According to DFT-PBEsol, orthorhombic MnFe3Ni3Co (#38) ((1,1) superlattice) has a mean distance from Ni to its 8 nearest neighbours of 2.442 Å.